DFT results

Crystal & Symmetry & Functional & G [GPa] & Tensile modulus [GPa] \\
\hline
ordered Zr$_{0.5}$Ti$_{0.5}$Zn$_{2}$ & F$\bar{4}$3m & DFT-r2SCAN & 73 & 181 \\
N18 Sc5 Ti10 & C2/m & DFT-r2SCAN & 153 & 368 \\
Co1 Mn3 Ni2 & C2/m & DFT-r2SCAN & 71 & 182 \\
rhombohedral LaCuO$_{3}$ & - & r2SCAN+U & 70 & 185 \\
Cd6TeSe5 & Pmm2 & r2SCAN+rVV10 & 14 & 39 \\
Fe1 Pd6 Tm1 & P4/mmm & DFT-r2SCAN & 63 & 167 \\
B5 C1 Si1 & C2/m & DFT-r2SCAN & 191 & 438 \\
Hf1 Se3 Te2 & Cmcm & r2SCAN+rVV10 & 15 & 38 \\
H1 Re3 Se4 & C2/m & r2SCAN+rVV10 & 29 & 74 \\
MoSi2-type FeAl2 & I4/mmm & DFT-r2SCAN & 120 & 274 \\
Al1 Cu3 O12 Tc3 Y1 & R$\bar{3}$ & r2SCAN+U & 105 & 274 \\
Ca1 Fe2 Ge2 & C2/m & DFT-r2SCAN & 55 & 135 \\
Fe1 Mn2 N1 Ti3 & Fd$\bar{3}$m & DFT-PBEsol & 124 & 315 \\
CdFe2Te4 & Pmn21 & DFT-r2SCAN & 11 & 29 \\
Cd3In2S6 & R3 & r2SCAN+rVV10 & 15 & 39 \\
Co3 Nb5 & P4/mmm & DFT-r2SCAN & 55 & 151 \\
BaIrO4 & P1 & DFT-r2SCAN & 39 & 102 \\
Ca2 In2 O5 & Pnma & DFT-r2SCAN & 46 & 122 \\
Cr2 O11 Ru2 & R32 & r2SCAN+U+rVV10 & 33 & 75 \\
Mn1 O4 P1 & C2/c & r2SCAN+U & 63 & 153 \\
Mo2 Si1 & I4/mcm & DFT-r2SCAN & 129 & 333 \\
Sr4Y4Mn2Fe3Zr3O24 & P21/c & DFT-r2SCAN & 86 & 221 \\
Hg1 Pd3 Te4 & C2/m & r2SCAN+rVV10 & 13 & 35 \\
O4 Tc1 Ti1 & P$\bar{4}$2$_{1}$m & DFT-r2SCAN & 104 & 272 \\